Computed values

Within r2SCAN meta-GGA, Na3LiNi4F12 [Pm] is found to have a total magnetic moment per atom of 0.0 μB per atom. C4Ge2Hf3Pb3 [No. 156] was studied in DFT-LDA, where its electronic DOS in a window of about ±0.4 eV centered on the Fermi energy equals 0.375 states/eV per atom. Hf3N4Zr [No. 65] was studied in DFT (PBE), where its V/N equals 12 Å³/atom. MoS4W [No. 6] (+1% biaxial strain in the (001) plane) was studied in PBE+D3(BJ), where its static dielectric constant equals 13. Within PET-OMAD-S (machine-learned potential), AlGa3N4 [No. 6] (-2.25% biaxial strain in the (001) plane) is found to have a V/N of 11 Å³/atom. GeO4Si [No. 109] (+2.25% uniaxial strain along [001]) was studied in DFT (PBEsol), where its V/N equals 9 Å³/atom. Within r2SCAN+rVV10, GaInS2 [No. 186] (on the lattice of InGaSe2) is found to have a calculated E_g (direct) of 0.980 eV. SSeW [No. 164] (+2.4% uniaxial strain along [1-100]) was studied in PBE+D3(BJ), where its length of lattice vector a equals 3.269 Å, its unit-cell edge length c equals 12.41 Å, its density equals 8.648 g cm⁻³, its average nearest-neighbor distance equals 2.452 Å, its shortest center-to-vertex distance in the S coordination polyhedron equals 2.414 Å and its longest S–neighbour distance in the first coordination sphere equals 2.432 Å. CoFe3NiPd [No. 8] was studied in DFT (PBEsol), where its shortest center-to-vertex distance in the Ni coordination polyhedron equals 2.463 Å and its longest Ni–neighbour distance in the first coordination sphere equals 2.624 Å. Within PBE+rVV10L, O5VW [No. 38] is found to have an electronic DOS in a window of about ±0.2 eV centered on the Fermi energy of 0.349 states/eV per atom, a spin polarisation near the Fermi level of 69.29 % and a largest on-site spin moment of 0.752 μB. zinc-blende boron monoarsenide (+2.25% shear strain between [001] and [110]) was studied in DFT (PBEsol), where its average nearest-neighbor distance equals 2.055 Å, its shortest center-to-vertex distance in the As coordination polyhedron equals 2.055 Å and its longest As–neighbour distance in the first coordination sphere equals 2.083 Å. Within SevenNet-l3i5 (machine-learned potential), HfNbZrTiO8 [I-4] is found to have a V/N of 11 Å³/atom. Within DFT (PBEsol), BrCsI2Pb [No. 47] (started as Pmmm) is found to have a length of lattice vector a of 4.543 Å, a unit-cell edge length b of 5.825 Å, a unit-cell edge length c of 8.298 Å, a density of 5.096 g cm⁻³, an average nearest-neighbor distance of 3.280 Å and a closest interatomic contact involving lead of 2.913 Å. Within PET-MAD-S 1.6 (machine-learned potential), Tl3AsSe3 [R3m] is found to have a heat of formation of -0.4 eV atom⁻¹. AlGa2S6Sc [No. 146] was studied in r2SCAN meta-GGA, where its hole eff. mass (directional harmonic avg.) equals 1.011 m0. MoNP3W [No. 8] was studied in PET-MAD-S 1.6 (machine-learned potential), where its V/N equals 13 Å³/atom.